Calculated properties

| Compound | Space group | Case | Theory | Result |
|---|---|---|---|---|
| LiPd₂Be₁₅ | P-6m2 | - | r2SCAN | bulk modulus 126 GPa |
| TaFe2Ru9Ga6 | P-31m | - | r2SCAN | formation energy -0.35 eV per atom |
| CuPdO₂ | Pmmm | temperature: 300 | Boltzmann equation in PET-MAD, on a structure that the potential relaxed and DFT didn't | mean lattice thermal conductivity at 300 K by the Boltzmann equation in a learned potential 42.23 W/(m K); lattice thermal conductivity in its best direction at 300 K by the Boltzmann equation in a learned potential 59.02 W/(m K); lattice thermal conductivity in its worst direction at 300 K by the Boltzmann equation in a learned potential 32.57 W/(m K); ratio of the best direction's lattice thermal conductivity to the worst's at 300 K by the Boltzmann equation in a learned potential 1.81; mean lattice thermal conductivity with one isotope of each element at 300 K by the Boltzmann equation in a learned potential 44.85 W/(m K); mean width of the phonons, as a share of their frequency, at 300 K by the Boltzmann equation in a learned potential 0.85 % |
| Ba₂MgH₂O₂ | I4/mmm | - | HSE06 | volume 16.7 Å³ per atom |